YMoN3 in Ama2, +1.5% biaxial strain in the (010) plane; r2SCAN; static dielectric constant: 27.8
HfSn₂O₆ in #162; PBEsol; formation energy: -2.25 eV per atom
LiAg₄Br₅ in #87; SevenNet-l3i5 (machine-learned potential); elastic constant C44: 9.53 GPa; Poisson's ratio (Hill average): 0.404; longitudinal speed of sound in a polycrystal: 2.885 km/s; transverse speed of sound in a polycrystal: 1.159 km/s; elastic Debye temperature: 134.6 K
Ta₃NbW₂Ag₂ in #25; PBEsol; volume: 17.0 Å³ per atom
SeO₃ (selenium(VI) oxide) in #52; DSH; calculated smallest direct gap: 3.950 eV
ordered Sr₁.₅Ca₀.₅Ga in #123; PBEsol; bulk modulus: 23 GPa
ordered NiSn₁.₂₅Ge₀.₇₅ in #215, +2.4% strain along the [001] axis, no transverse cell relaxation; PBEsol+DMFT; largest lasting moment of a d shell in the paramagnet: 0.044 μB; largest instantaneous moment of a d shell: 0.958 μB; mass enhancement of the quasiparticles: 1.141
Ca2CdSeO6 in R-3; r2SCAN+D3(BJ); mean electronic relative permittivity: 4.093; long-wavelength refractive index (mean over directions): 2.023; birefringence (extraordinary less ordinary index): -0.026
ordered Mg₂Si₀.₅Ge₀.₅ in #166; r2SCAN; volume: 21.3 Å³ per atom
Sn₆STe₅ in #164, ε_biax = -4.5% in the (101̄0) plane; HSE06; mean in-plane stress, positive in tension: -3.549 GPa
ordered Na₁.₅Li₀.₅Te in #115; BLYP; volume: 31.6 Å³ per atom
LaCoZn in P-6m2; PET-OMat-S (machine-learned potential); formation energy: -0.15 eV per atom
LaB₂C₂ in #127; SCAN; density of states within about 0.2 eV of the Fermi level: 0.186 states/eV per atom
KGaSiS₄ in #82; r2SCAN+D3(BJ) (remark: without LO-TO splitting); highest zone-center phonon frequency: 516 cm⁻¹
Zr2WN3 in P-3m1; HSE06 (remark: doubtful: it includes the strain energy of another functional's geometry); formation energy: -1.13 eV per atom
ordered Mg₀.₅Zn₀.₅Se in #160; GW (G0W0@PBE); calculated smallest direct gap: 2.882 eV